Q: What does HSE give for a hydrogen interstitial defect in macedonite (PbTiO₃)?
A: The zero-phonon energy for hole capture at a centre of charge 0 is 2.74 eV, the E_rel (h⁺ capture at q = 0) is 0.87 eV, the average vibrational quantum for hole capture by a center of charge 0 is 81 meV, the HR factor S, lower limit (h⁺ capture, charge state 0) is 10.8, the classical nonradiative hole-trapping barrier (defect charge 0 before capture) is 1.01 eV and the photoluminescence peak energy for radiative recombination of a valence-band hole with the defect in charge state 0 is 1.87 eV.

Q: What does r2SCAN+rVV10 with HSE06 band edges give for interstitial H in Nb2SiTe4 (space group P21/c) (in the growth that favours it most)?
A: The defect formation energy of the +1 charge state for EF at the valence band edge is 1.31 eV, the defect formation energy of the 0 charge state for EF at the valence band edge is 1.47 eV and the defect formation energy of the -1 charge state for EF at the valence band edge is 1.98 eV.

Task: estimate the HSE result for a (100)-oriented surface of Bi₆MgNb₃O₁₈ (space group P1) (O-terminated, with Bi beneath, from the bulk band edges).
Answer: conduction band minimum below the vacuum level 5.31 eV

Task: estimate the r²SCAN result for a dilute P solute in NbGe2 (space group P6222) (remark: it replaces Ge; with a chemical potential of -0.07 eV for the replaced atom).
Answer: dissolution energy from the elemental solute -0.37 eV

Task: estimate the r2SCAN with HSE06 band edges result for a strontium-on-zinc antisite defect in Sr₉Cu₂Zn₄O₁₄ (space group C2/m) (crystallographic site 4i, (x, y, z) = (0.4, 0, 0.46)).
Answer: ε(0/+1) − Ev 0.76 eV and Ec − ε(0/+1) 2.87 eV

Task: estimate the r²SCAN result for a (201)-oriented surface of Ca₂GeB₂O₇ (space group P-42₁m) (O-terminated, with O, O and B beneath).
Answer: E_surf 0.83 J/m2

Q: What does r²SCAN give for the (111) surface of perovskite-type YRh3B (space group Pm-3m) (ending in B over YRh3 and, on the other side, ending in YRh3 over B)?
A: The mean specific surface energy is 2.21 J/m2 and the directionally averaged mean tensile surface stress f is 1.8 N/m.

Task: estimate the r²SCAN result for a (011)-oriented surface of Na₂S₂O₆·2H₂O (space group Pnma) (O-terminated, with O and Na beneath, from the bulk band edges).
Answer: valence band maximum below the vacuum level 7.65 eV

Q: What does r2SCAN+rVV10 give for a (10-14)-oriented surface of hexagonal GeSb₂Te₄ (terminated by half a layer of Ge, with Te beneath, from the bulk band edges)?
A: The conduction band minimum below the vacuum level is 4.25 eV.

Q: What does r²SCAN give for Na on Zn's site next to a vacancy of S in zinc-blende ZnS (space group F-43m)?
A: The ε(-1/+1) − Ev is 1.45 eV.

Q: What does r²SCAN give for the (001) surface of Gd2Si2O7 (space group P-1) (ending in O over O and O)?
A: The E_surf is 1.07 J/m2.

Q: What does r²SCAN give for a complex of a calcium-on-zirconium substitution and a calcium-on-zirconium substitution in monoclinic ZrO₂ (remark: the host may rearrange around Ca_Zr–Ca_Zr(-2))?
A: The metastable ε(-3/-2) − Ev is 1.56 eV.

Q: What does r²SCAN give for a random substitutional alloy of Mg(TaₓBi₁₋ₓ)₂O₆ (x = 0.893) (space group P4₂/mnm)?
A: The mean first-shell distance R for Ta–O pairs is 1.99 Å and the mean first-shell distance R for Bi–O pairs is 2.08 Å.

Q: What does r2SCAN+rVV10 give for a (10-2)-oriented surface of CaSb₂ (space group P2₁/m) (Sb-terminated, with Sb and Ca beneath)?
A: The direction-averaged surface stress (tensile positive) is 0.7 N/m.

Task: estimate the r2SCAN+rVV10 result for a (103)-oriented surface of Sr₄Bi₂O (space group I4/mmm) (terminated by half a layer of Sr, with Bi beneath).
Answer: energy of the lowest unoccupied surface state below the CBM 0.59 eV and direction-averaged surface stress (tensile positive) -0.2 N/m

Q: What does r²SCAN give for a (101)-oriented surface of chalcopyrite BeGeP₂ (terminated by half a layer of P, with Be beneath)?
A: The calculated surface gap is 0.91 eV.

Q: What does r2SCAN+U give for a (100)-oriented surface of BaSr₂Mn₂Si₄O₁₄ (space group C2) (terminated by half a layer of BaMn₂, with 2 O beneath)?
A: The filled surface-state level above Ev is 0.53 eV, the energy of the lowest unoccupied surface state below the CBM is 0.74 eV and the direction-averaged surface stress (tensile positive) is -0.8 N/m.

Q: What does r²SCAN give for a (100)-oriented surface of Ru₄Si₃ (space group Pnma) (terminated by Ru (out of Ru₃Si), with Ru (out of Ru₃Si), Si, half a layer of Ru₂Si₂, Ru₂Si (out of Ru₃Si), Ru₂Si (out of Ru₃Si) and Si beneath)?
A: The outward displacement of the outermost Ru atoms relative to the slab centre is -0.17 Å.

Task: estimate the r2SCAN with HSE06 band edges result for Al on Ge's site in post-perovskite MgGeO3 (space group Cmcm) (remark: further charges may be stable).
Answer: zero-phonon line energy E_ZPL for capture of an electron by the defect with charge 0 3.31 eV, lattice relaxation energy for electron capture by the 0 charge state 1.47 eV, average phonon energy ⟨ħω⟩ for electron trapping at a defect of charge 0 69 meV, lower limit on the Huang–Rhys factor for electron capture by a center of charge 0 21.4, classical barrier height Eb for radiationless electron capture at defect charge 0 0.58 eV and emission maximum assuming radiative electron capture by a center of charge 0 1.84 eV

Task: estimate the r2SCAN with HSE06 band edges result for a nickel-on-yttrium substitution in LaY₇O₁₂ (space group C2/c) (Wyckoff position 8f (0.22, 0.25, 0.72), at the chemical potential limit most favorable to the defect).
Answer: formation energy with the Fermi level at midgap 1.75 eV

Q: What does r2SCAN with HSE06 band edges give for a holmium-on-scandium substitution in ScGa₃N₄ (space group Cm)?
A: The zero-phonon line energy E_ZPL for capture of an electron by the defect with charge +1 is 3.12 eV, the lattice relaxation energy for electron capture by the +1 charge state is 0.50 eV, the average phonon energy ⟨ħω⟩ for electron trapping at a defect of charge +1 is 54 meV, the lower limit on the Huang–Rhys factor for electron capture by a center of charge +1 is 9.3, the classical barrier height Eb for radiationless electron capture at defect charge +1 is 3.42 eV and the emission maximum assuming radiative electron capture by a center of charge +1 is 2.62 eV.

Q: What does r2SCAN+rVV10 give for a (111)-oriented surface of Y₂ZnSe₄ spinel (terminated by half a layer of Y, with Zn beneath)?
A: The outward displacement of the outermost Y atoms relative to the slab centre is -0.28 Å.

Task: estimate the r²SCAN result for the (201) surface of HfZr2Si2 (space group P4/mbm) (ending in Si over Zr).
Answer: E_surf 2.03 J/m2

Task: estimate the HSE result for a complex of a boron-on-carbon substitution and a boron-on-carbon substitution in β-SiC.
Answer: pair binding energy (B_C⁰ + B_C⁺¹ → (B_C-B_C)⁺¹, positive = bound) 0.98 eV, pair binding energy (B_C⁰ + B_C⁰ → (B_C-B_C)⁰, positive = bound) 1.05 eV, pair binding energy (B_C⁻¹ + B_C⁰ → (B_C-B_C)⁻¹, positive = bound) 0.55 eV and pair binding energy (B_C⁻¹ + B_C⁻¹ → (B_C-B_C)⁻², positive = bound) -0.46 eV

Task: estimate the r2SCAN+rVV10 with HSE06 band edges result for an iodine-on-bismuth antisite defect in Sr₄BiI₅ (space group C2/m) (under the most favorable growth conditions for the defect) (remark: further charges may be stable).
Answer: formation energy with the Fermi level at midgap -0.11 eV

Task: estimate the HSE result for an oxygen-on-arsenic substitution in Be₂Si₂AsP₃ (space group C2) (remark: further charges may be stable).
Answer: ε(-1/+1) − Ev 1.43 eV and Ec − ε(-1/+1) 0.25 eV

Q: What does r2SCAN+rVV10 with HSE06 band edges give for a fluorine-on-sulfur substitution in SrLaAgSe₂S (space group Cmcm) (under the most favorable growth conditions for the defect) (remark: further charges may be stable)?
A: The formation energy with the Fermi level at midgap is 2.26 eV.

Q: What does r2SCAN with HSE06 band edges give for an oxygen vacancy in BaSr₂AlO₄F (space group I4/mcm) (under the most favorable growth conditions for the defect)?
A: The defect formation energy of the +2 charge state for EF at the valence band edge is -4.85 eV, the defect formation energy of the +1 charge state for EF at the valence band edge is -2.46 eV, the defect formation energy of the 0 charge state for EF at the valence band edge is 0.89 eV, the defect formation energy of the -1 charge state for EF at the valence band edge is 6.81 eV, the defect formation energy of the -2 charge state for EF at the valence band edge is 13.07 eV and the defect formation energy of the -3 charge state for EF at the valence band edge is 19.41 eV.

Q: What does HSE give for a (11-1)-oriented surface of Ag₂HgSnTe₃S (space group Cm) (Te-terminated, with Sn beneath, from the bulk band edges)?
A: The conduction band minimum below the vacuum level is 4.85 eV.

Task: estimate the r²SCAN result for the (001) surface of Ba(BF4)2 (space group C2/m) (ending in 2 F over B).
Answer: outward displacement of the outermost F atoms relative to the slab centre -0.27 Å

Q: What does r2SCAN+rVV10 give for AuAsTe₂ (space group P2)?
A: The monolayer EA is 3.70 eV, the monolayer thickness t (top to bottom atomic plane) is 2.31 Å, the d_interlayer (bulk) is 4.43 Å and the minimum interatomic separation between neighbouring layers is 3.24 Å.

Q: What does r2SCAN+rVV10 give for TaHS₂ (space group R3m)?
A: The formation enthalpy is -1.01 eV per atom.